DFT results

At the PBEsol level, interstitial Be in zinc-blende GaAs (space group F-43m) (in the lowest form on its migration path) (remark: the same calculation in r2SCAN missed its lab check) shows an isotropic principal value of the elastic dipole (positive if it expands the crystal) (charge +2, Fermi level at the valence band top) of 5.0 eV.